| Formula | Space group | Theory | Result |
|---|---|---|---|
| Ga3Ni4Sc2 | R-3m, no. 166 | r²SCAN | bulk modulus 131 GPa |
| NiBaGe | Pnma, no. 62 | anisotropic Eliashberg theory in r²SCAN | superconducting temperature by anisotropic Eliashberg theory in r2SCAN, with any correction for spin-orbit coupling 1.6 K |